DFT results

RuTaO4 (I41md) by r2SCAN meta-GGA -> absorption of a small sphere in water (400 to 700 nm) 5.9 μm²/μm³, absorption of a small sphere in water (700 to 1350 nm) 6.2 μm²/μm³
ZnLaGeF (P4/nmm) by r2SCAN meta-GGA -> absorption of a small sphere in water (400 to 700 nm) 9.2 μm²/μm³, absorption of a small sphere in water (700 to 1350 nm) 2.1 μm²/μm³